Simulation summary

Task: estimate the ωB97M-V/SMD//B3LYP-D4 result for the second transition state in the aqueous oxidation of the Si-Ge bond of Si(GeH3)(OH)2-GeH3 (a cluster model of SiGe) by peracetic acid with HF (3 further explicit waters, etchant at 1 mol/L, its parts already together, multistep oxidation; at this point: Ge-O forms, Si-Ge breaks and O-O breaks).
Answer: Si-Ge Wiberg bond order (bond to the leaving group) 0.77, intrinsic atomic orbital charge on the central Si 1.24 e and intrinsic atomic orbital charge on the leaving Ge 0.16 e

Task: estimate the ωB97M-V/SMD//B3LYP-D4 result for the first transition state in the aqueous cleavage of the Si-Ge bond of Si(OSiH3)2(GeH3)-GeH3 (a cluster model of SiGe under its native oxide) by HF2⁻ (3 further explicit waters, etchant at 1 mol/L, associative path; at this point: Si-F forms).
Answer: Si-Ge Wiberg bond order (bond to the leaving group) 0.91, intrinsic atomic orbital charge on the central Si 1.14 e, intrinsic atomic orbital charge on the leaving Ge 0.18 e and Si-F Wiberg bond order (forming bond) 0.18